Computed values

Crystal & Symmetry & Functional & E$_{surf}$ [J/m²] \\
\hline
CdCN$_{2}$ (11$\bar{2}$0) surface & R$\bar{3}$m, No. 166 & r²SCAN & 0.57 \\